Computed values

With HSE06@PBE, we obtain for a 2D sheet of Cl6NbRb a theoretical smallest direct gap of 3.804 eV.